Calculated properties

Ba2CmMoO6 (P-1)
functional: r²SCAN+U shifted to the HSE06 gap
RI (long-wavelength limit): 2.30
high-frequency dielectric constant: 5.31
589 nm refractive index: 2.53
long-wavelength birefringence: 0.126
birefringence at 589 nm: 0.270
direct absorption onset at α = 1 μm⁻¹: 1.96 eV

Y₃Au₅ (P-62m)
functional: r²SCAN
average Bader volume of Y: 14.9 Å³
average Bader volume of Au: 26.4 Å³

Na₅MnZr₂F₁₅ (Cmcm)
functional: r²SCAN+U
maximum integrated spin magnetization within an atomic sphere: 4.20 μ_B
average spin splitting in the highest 1 eV of occupied states: 0.001 eV
avg. spin splitting (CBM to CBM + 1 eV): 0.004 eV
relative energy of the lowest-lying non-altermagnetic spin structure (lowest altermagnet taken as zero): 0.0 meV per magnetic atom

Cs₃ZnI₅ (Pnma)
functional: r²SCAN+rVV10
bulk modulus divided by modulus of rigidity: 1.96
compressional wave velocity: 2.15 km s⁻¹
transverse elastic wave velocity v_t: 1.19 km s⁻¹
mean sound speed: 1.32 km s⁻¹
Debye temperature (Θ_D): 110 K
amorphous limit of the lattice thermal conductivity: 0.20 W/(m·K)

AgPtInO4 (Imma)
functional: r²SCAN
n(In 5p) per atom summed over filled states: 0.7
indium 5p band centre (filled states only, valence band top at zero): -4.51 eV
n(O 2p) per atom summed over filled states: 4.9
oxygen 2p band centre (filled states only, valence band top at zero): -4.02 eV

TmWO₄Cl (P-1)
functional: r²SCAN
elastic constant C45: 6.8 GPa
elastic constant C46: 2.5 GPa
elastic constant C56: -9.1 GPa

V7Fe (I4/mmm)
functional: r²SCAN
electric field gradient V_zz at Fe: 1.20 ×10²¹ V/m²
asymmetry parameter η of the Fe EFG tensor: 0.00

ullmannite-type PdSbS (P2₁3)
functional: r²SCAN
average QTAIM charge of Pd: -0.09 e
average QTAIM charge of Sb: 0.82 e
average QTAIM charge of S: -0.73 e

Ti₂Ru₅B₄ (Pbam)
functional: r²SCAN
absorption cross section per particle volume (C_abs/V) for a small sphere immersed in water, 400 to 700 nm: 6.9 μm²/μm³
absorption cross section per particle volume (C_abs/V) for a small sphere immersed in water, 700 to 1350 nm: 2.9 μm²/μm³

Ca₂MnO₃(PO₄) (Cm)
functional: r²SCAN+U
average Bader volume of Ca: 12.4 Å³
average Bader volume of Mn: 7.6 Å³
average Bader volume of P: 2.8 Å³
average Bader volume of O: 16.4 Å³

TlCu₂InS₄ (I-4)
functional: r²SCAN
DOS at the Fermi level (SOC included): 0.00 per eV per atom

ordered Ba₀.₅Sr₀.₅SbAs (Pm)
functional: r²SCAN+rVV10
unscreened intraband plasma energy: 2.77 eV
smallest principal value of unscreened ħω_p: 1.07 eV
lowest bulk plasmon energy: 12.39 eV
plasmonic quality factor −ε_1/ε_2 at 633 nm: 0.21
solar energy absorption of an opaque layer: 54 %
T_vis of a 10 nm film: 39 %